Relaxed structures from a DFT study of the reaction PH3(g) → PH2* + H* (dissociative adsorption) at two neighbouring top atoms (bare C and bare C) on otherwise H-covered 4H-SiC(000-1)

They can include metastable forms and reference structures, such as a clean host or a free molecule. Learned potentials proposed many of the starting structures, and made any amorphous part.

A slab (C48H25PSi48, net moment 2 μB), relaxed in r2SCAN+rVV10 with the first 36 atoms held:
122
Lattice="10.6518 0 0 -5.3259 9.2247 0 0 0 27.5" pbc="T T F"
H 3.551 0 6
H 8.877 0 6
H 0.888 1.538 6
H 6.213 1.538 6
H -1.775 3.075 6
H 3.551 3.075 6
H 0.888 4.612 6
H 6.213 4.612 6
H -1.775 6.15 6
H 3.551 6.15 6
H -4.438 7.687 6
H 0.888 7.687 6
Si 3.551 0 7.49
Si 8.877 0 7.49
Si 0.888 1.538 7.49
Si 6.213 1.538 7.49
Si -1.775 3.075 7.49
Si 3.551 3.075 7.49
Si 0.888 4.612 7.49
Si 6.213 4.612 7.49
Si -1.775 6.15 7.49
Si 3.551 6.15 7.49
Si -4.438 7.687 7.49
Si 0.888 7.687 7.49
C 0 0 8.117
C 5.326 0 8.117
C 2.663 1.538 8.117
C 7.989 1.538 8.117
C 0 3.075 8.117
C 5.326 3.075 8.117
C -2.663 4.612 8.117
C 2.663 4.612 8.117
C 0 6.15 8.117
C 5.326 6.15 8.117
C -2.663 7.687 8.117
C 2.663 7.687 8.117
Si 0 -0.001 10.007
Si 5.325 0 10.008
Si 2.664 1.537 10.009
Si 7.99 1.537 10.006
Si 0 3.075 10.007
Si 5.325 3.075 10.008
Si -2.663 4.612 10.007
Si 2.663 4.612 10.008
Si 5.326 6.149 10.007
Si 0 6.15 10.007
Si -2.663 7.687 10.008
Si 2.663 7.688 10.007
C 8.877 0 10.642
C 0.887 1.537 10.64
C 6.215 1.537 10.639
C -1.775 3.075 10.642
C 3.55 3.076 10.644
C 0.887 4.613 10.641
C 6.214 4.612 10.641
C -1.776 6.149 10.641
C 3.55 6.151 10.641
C -4.439 7.686 10.642
C 0.888 7.687 10.641
C -1.776 9.224 10.644
Si 8.877 0 12.526
Si 0.882 1.537 12.523
Si 6.221 1.537 12.522
Si -1.776 3.075 12.526
Si 3.55 3.079 12.532
Si 0.885 4.615 12.525
Si 6.217 4.614 12.525
Si -1.776 6.146 12.525
Si 3.55 6.153 12.524
Si 0.891 7.686 12.525
Si 6.211 7.685 12.525
Si -1.776 9.221 12.531
C 1.767 0 13.149
C 4.447 1.537 13.137
C 1.767 3.075 13.148
C 4.442 4.621 13.148
C -0.884 7.679 13.149
C 9.761 1.537 13.156
C 7.102 3.076 13.156
C -0.889 4.612 13.156
C 1.777 6.149 13.157
C -3.549 6.151 13.157
C 4.437 7.688 13.157
C 1.776 9.224 13.156
Si 9.759 1.537 15.047
Si 7.101 3.077 15.048
Si -0.89 4.611 15.047
Si 1.778 6.148 15.049
Si -3.549 6.151 15.049
Si 4.437 7.688 15.049
Si 1.776 9.223 15.048
Si 1.762 0.001 15.053
Si 4.454 1.538 15.054
Si 1.761 3.074 15.052
Si 4.447 4.625 15.053
Si -0.88 7.673 15.054
C 3.55 3.078 15.491
C -1.775 9.222 15.492
C 8.876 0 15.644
C 6.222 1.537 15.649
C -1.776 3.075 15.644
C 0.884 4.615 15.646
C 6.218 4.614 15.647
C -1.776 6.145 15.649
C 3.55 6.153 15.649
C 0.892 7.685 15.647
C 6.211 7.685 15.648
C 0.881 1.537 15.651
H 8.876 0.001 16.745
H 6.223 1.542 16.749
H 8.875 3.075 16.745
H 0.878 4.62 16.747
H 6.211 4.608 16.747
H -1.777 6.141 16.749
H 3.552 6.151 16.75
H 0.896 7.686 16.748
H 6.209 7.683 16.748
H 0.874 1.536 16.751
H 3.385 1.492 18.057
H 2.314 3.24 18.324
P 3.649 2.807 18.52
H 3.414 2.463 19.885
